First-principles data

Si0.5Ge0.5(100), with OH on each dimer's Si and H on its Ge, on alternate sides of the row, reaction Ge-H* + Ru(EtCp)2 → Ge-Ru(EtCp)* + EtCpH (Ru(EtCp)2 = bis(ethylcyclopentadienyl)ruthenium) at a full inhibitor layer of (dimethylamino)trimethylsilane (bound by SiMe3(NMe2) + H* → SiC3H9* + C2H7N; 3.3 per nm²), less one molecule per cell,, 1.22 nm² cell by r²SCAN+rVV10 (remark: not checked against measurements; one random arrangement of the alloy) => ΔE, separated reactants → adsorbed products 1.18 eV
clean (100) surface of copper, reaction Ru(tmm)(CO)3 → Ru(tmm)(CO)2* + CO* (Ru(tmm)(CO)3 = tricarbonyl(trimethylenemethane)ruthenium) at a full inhibitor layer of butanethiol (bound by BuSH → C4H9S* + ½ H2; 5.9 per nm²), 1.01 nm² supercell by r²SCAN+rVV10 (remark: a surface atom is drawn up, over an unknown barrier; an unconfirmed saddle) => Bader charge of the reacting Cu atom at the transition state 0.56 e, Bader charge of the reacting Ru atom at the transition state 0.71 e, Bader charge of the reacting C atom at the transition state 0.89 e
bare cubic TaN(100), distorted, reaction Hf(NO3)4 → HfN2O7* + NO2* + NO3* (in which further bonds part too), 1.54 nm² cell, gas at 10 Pa by transition-state theory on rev-vdW-DF2//r²SCAN+rVV10 (remark: this method missed its lab check on sticking probabilities; a lower, reacted state exists; a structure isn't fully relaxed; an upper limit; its electronic state is in doubt; no saddle was found; the ideal slab's distortion is peculiar to this cell) => log10 γ (γ = reaction probability per collision) at 250 °C 0.0
a-SiO₂ slab with 4.1 surface OH per nm², HfCl4 adsorbed on a full inhibitor layer of octylphosphonic acid (bound by OctPO3H2 + OH* → PC8H18O3* + H2O; 4.1 per nm²), 1.45 nm² supercell by transition-state theory on r²SCAN+rVV10 (remark: not checked against measurements; one patch of a glass that a learned potential made; the slab has a lower form; with estimated vibrations) => activation energy of non-dissociative desorption at 250 °C (Arrhenius) 0.37 eV, log10 of the desorption prefactor of the molecularly adsorbed species in s⁻¹ at 250 °C 16.5, log10 k_des (k_des in s⁻¹) for desorption of the intact molecule at 150 °C 12.0, log10 k_des (k_des in s⁻¹) for desorption of the intact molecule at 250 °C 12.9
TiN(100) (clean surface), reaction [C5H8N]* + Ru(tmm)(CO)3 → [C5H8N]Ru(tmm)(CO)2* + CO (Ru(tmm)(CO)3 = tricarbonyl(trimethylenemethane)ruthenium) at a full inhibitor layer of pentanenitrile (bound by BuCN → C5H8N* + ½ H2; 2.8 per nm²), 1.78 nm² supercell by optB88-vdW//r²SCAN+rVV10 (remark: not checked against measurements; its electronic state is in doubt) => transition-state energy relative to the adsorbed state 1.80 eV
clean (110) surface of molybdenum, full inhibitor layer of iodoethane (bound by EtI → C2H5* + I*), 1.54 nm² slab cell, inhibitor loading 2.6 molecules/nm² by rev-vdW-DF2//r²SCAN+rVV10 (remark: r2SCAN+rVV10 missed its lab check on layers' densities and losses) => total reaction energy of the layer divided by its number of molecules -3.35 eV
clean (110) surface of tungsten, reaction Hf(NMe2)4 → Hf(NMe2)3* + NMe2* (Hf(NMe2)4 = tetrakis(dimethylamido)hafnium) at a full inhibitor layer of 1-hexene (bound by BuCHCH2 → C6H11* + ½ H2; 3.4 per nm²), less one molecule per cell,, 1.48 nm² supercell, gas pressure 10 Pa by transition-state theory on rev-vdW-DF2//r²SCAN+rVV10 (remark: not checked against measurements; the product can fall back, so it assumes a further step that takes 1 s; with estimated vibrations) => log10 of the net turnover frequency in s⁻¹ at 150 °C, neglecting competing reactions -29.6, log10 of the net turnover frequency in s⁻¹ at 250 °C, neglecting competing reactions -27.7, log10 of the net turnover frequency in s⁻¹ at 350 °C, neglecting competing reactions -26.4
a-HfO₂ slab with 6.7 surface OH per nm², reaction O-H* + HfCl4 → O-HfCl3* + HCl at a full inhibitor layer of pinacolborane (bound by HBpin + H* → BC6H12O2* + H2; 3.3 per nm²), 1.19 nm² supercell by optB88-vdW//r²SCAN+rVV10 (remark: not checked against measurements; from a constrained structure, not a true saddle; one patch of a glass that a learned potential made; the true top may be higher) => ΔE_TS (vs. separated reactants) 1.51 eV, transition-state energy relative to the adsorbed state 2.10 eV, shift of the transition-state energy by the inhibitor, inhibited less uninhibited surface, each at its best site 3.00 eV
amorphous Al2O3 with 7.2 OH per nm², reaction O-H* + MoCl5 → O-MoCl4* + HCl at a full inhibitor layer of FC6H4NH2 (bound by FC6H4NH2 + OH* → C6H5NF* + H2O; 3.6 per nm²), less one molecule per cell,, 1.11 nm² cell, gas at 10 Pa by transition-state theory on rev-vdW-DF2//r²SCAN+rVV10 (remark: not checked against measurements; one patch of a glass that a learned potential made; the slab has a lower form; with estimated vibrations) => activation energy for reaction out of the adsorbed state from the Arrhenius equation at 400 °C 0.56 eV, log10 of the first-order rate constant for reaction of the adsorbed species, in s⁻¹, at 400 °C 10.3, log10 γ (γ = reaction probability per collision) at 400 °C -3.1
a-Ta₂O₅ slab with 4.7 surface OH per nm², MoCl5 adsorbed on a full inhibitor layer of trimethoxy(propyl)silane (bound by Si(nPr)(OMe)3 + H* → SiC5H13O2* + CH4O; 1.6 per nm²), 1.27 nm² supercell by transition-state theory on optB88-vdW//r²SCAN+rVV10 (remark: not checked against measurements; one patch of a glass that a learned potential made; the slab has a lower form; with estimated vibrations) => activation energy of non-dissociative desorption at 400 °C (Arrhenius) 1.26 eV, log10 k_des (k_des in s⁻¹) for desorption of the intact molecule at 250 °C 5.4, log10 k_des (k_des in s⁻¹) for desorption of the intact molecule at 400 °C 8.2, log10 k_des (k_des in s⁻¹) for desorption of the intact molecule at 550 °C 9.9
hydroxylated rutile SnO₂(110) (4.7 terminal and 4.7 bridging OH per nm²), reaction O-[C3H9Si]* + HfCl4 → O-HfCl3* + [C3H9Si]Cl at a full inhibitor layer of (dimethylamino)trimethylsilane (bound by SiMe3(NMe2) + H* → SiC3H9* + C2H7N; 2.3 per nm²), less one molecule per cell,, 1.29 nm² supercell, gas pressure 10 Pa by transition-state theory on optB88-vdW//r²SCAN+rVV10 (remark: not checked against measurements; from a constrained structure, not a true saddle; sensitive to the slab's thickness; with estimated vibrations) => log10 of the first-order rate constant for reaction of the adsorbed species, in s⁻¹, at 250 °C -12.1
hexagonal-phase La₂O₃(0001) hydroxylated to 10.0 OH groups/nm², reaction Ru(tmm)(CO)3 → Ru(tmm)(CO)2* + CO (Ru(tmm)(CO)3 = tricarbonyl(trimethylenemethane)ruthenium) at a full inhibitor layer of aniline (bound by aniline + OH* → C6H6N* + H2O; 3.3 per nm²), less one molecule per cell,, 1.20 nm² supercell, gas pressure 10 Pa by transition-state theory on ωB97M-V//r²SCAN+rVV10 (remark: not checked against measurements; the slab has a lower form; the surface has many forms, and lower ones may exist; with estimated vibrations) => log10 of the first-order rate constant for reaction of the adsorbed species, in s⁻¹, at 250 °C -4.1
clean (0001) surface of ruthenium, (cyclopentadienyl)tris(dimethylamido)hafnium adsorbed on a full inhibitor layer of octylphosphonic acid (bound by OctPO3H2 → PC8H18O3* + ½ H2; 5.7 per nm²), less one molecule per cell,, 1.57 nm² supercell by rev-vdW-DF2//r²SCAN+rVV10 (remark: not checked against measurements; the reference layer relaxed to a lower form) => molecular adsorption energy (negative if bound) -0.66 eV
a-Si₃N₄ (F: 4.3 nm⁻², NH: 4.3 nm⁻²), reaction N-H* + Hf(MeCp)2Me(OMe) → N-Hf(MeCp)2Me* + MeOH (Hf(MeCp)2Me(OMe) = methoxo(methyl)bis(methylcyclopentadienyl)hafnium), 1.16 nm² supercell by ωB97M-V//r²SCAN+rVV10 (remark: r2SCAN+rVV10 missed its lab check on barriers; its edge-sharing tetrahedra may be unusually reactive; one patch of a glass that a learned potential made; the slab has a lower form) => transition-state energy relative to the adsorbed state 1.23 eV, ΔE_TS (vs. separated reactants) 0.08 eV
clean (0001) surface of cobalt, reaction Si(nPr)(OMe)3 → C6H15O3Si* + H* (by C-H scission; Si(nPr)(OMe)3 = trimethoxy(propyl)silane), 1.47 nm² supercell, gas pressure 10 Pa by transition-state theory on r²SCAN+rVV10 (remark: this method missed its lab check on sticking probabilities) => activation energy for reaction out of the adsorbed state from the Arrhenius equation at 250 °C 0.70 eV, log10 A (s⁻¹), reaction from the adsorbed state, 250 °C 12.6, log10 of the first-order rate constant for reaction of the adsorbed species, in s⁻¹, at 250 °C 5.9, log10 of the back-reaction rate constant in s⁻¹ at 250 °C 5.3, log10 γ (γ = reaction probability per collision) at 250 °C -0.5
w-CoO(0001) with a bridging OH density of 5.7 × 10¹⁴ cm⁻² (Co native oxide model), reaction RuCpEt(CO)2 → Ru(C5H5)(CO)2* + Et* (RuCpEt(CO)2 = dicarbonyl(cyclopentadienyl)(ethyl)ruthenium), 1.40 nm² supercell, gas pressure 10 Pa by transition-state theory on rev-vdW-DF2//r²SCAN+rVV10 (remark: this method missed its lab check on sticking probabilities; a lower path may exist; the product can fall back, so it assumes a further step that takes 1 s; the saddle may be that of another motion; this method nearly closes the oxide's gap; with estimated vibrations) => log10 of the net turnover frequency in s⁻¹ at 150 °C, neglecting competing reactions -17.3, log10 of the net turnover frequency in s⁻¹ at 250 °C, neglecting competing reactions -16.8, log10 of the net turnover frequency in s⁻¹ at 350 °C, neglecting competing reactions -16.5, log10 of the net turnover frequency in s⁻¹ at 450 °C, neglecting competing reactions -16.3
pristine C54-TiSi₂(001), reaction C4H12NSi* + H2O → C4H13NSi + OH* at a full inhibitor layer of bis(dimethylamino)dimethylsilane (bound by SiMe2(NMe2)2 → SiC4H12N* + C2H6N*; 1.3 per nm²), 1.57 nm² supercell by r²SCAN+rVV10 (remark: the slab has a lower form) => H–Si separation at the saddle point for the bond that forms 1.78 Å, O–H separation at the saddle point for the bond that breaks 1.25 Å, Si-Si separation in the transition state, bond broken in the reaction 2.88 Å, Si–Ti separation at the saddle point for the bond that breaks 3.33 Å, N–Ti separation at the saddle point for the bond that breaks 2.30 Å, lower bound on the imaginary frequency along the reaction coordinate at the transition state 1142 1/cm